compound; symmetry; method; N(E) within ~0.2 eV of EF [states/eV per atom]
TiZr3C; Pm-3m; WC; 1.211